Formula	Space group	System	Functional	Remark	Result
h-boron nitride	-	vacancy–Mg defect pair (Va_N–Mg_B), at the measured lattice, charge 0, atom: B with 2 N at 1.42 to 1.46 Å, 1.4 Å from the defect	r²SCAN ΔSCF	such values missed their lab check, which had only other elements	ΔBE(B 1s) vs. defect-free bulk -0.02 eV; initial-state contribution to the B 1s core-level shift relative to the perfect crystal 0.91 eV; final-state term of the B 1s CLS (referenced to the defect-free bulk) -0.93 eV
GaN(10-10) (clean surface)	-	B atom (in B2H6; bonded to 3 H, and to N of the surface) of reacted B2H6 (rearranged), coverage 1.01 per nm²	HSE06 ΔSCF on r²SCAN+rVV10 geometries	not checked against measurements; other products may be lower	B 1s XPS chemical shift referenced to the B atom bonded to B and 4 H in the free B2H6 molecule -2.22 eV
C	Fd-3m	B on C's site next to Be on C's site, charge -1, atom: B with 3 C at 1.53 Å and 1 Be at 2.02 Å, part of the defect	HSE06 ΔSCF on r²SCAN geometries	such values missed their lab check, which had only other elements; one k-point can split like atoms by about 0.3 eV	B 1s core-level shift with respect to B_C in the -1 charge state 1.86 eV